Formula & Symmetry & System & Method & Remark & E − E$_{ZB}$ [meV atom⁻¹] \\
\hline
rock-salt HgS & Fm$\bar{3}$m & - & PET-OMAD-S (machine-learned potential) & - & 113.2 \\
B1 SZn & - & - & MS2 & - & 289.8 \\
hexagonal BP & P$\bar{6}$m2 & - & TPSS & doubtful: it includes the strain energy of another functional's geometry & 1337 \\
BN & P-6m2 & started as P-6m2 & GFN1-xTB (tight binding) & - & 116.3 \\
wurtzite SeZn & P6$_{3}$mc & - & DFT-LDA & - & 5.16 \\
6H-SiC & P63mc & started as P63mc & r2SCAN meta-GGA & - & -0.13 \\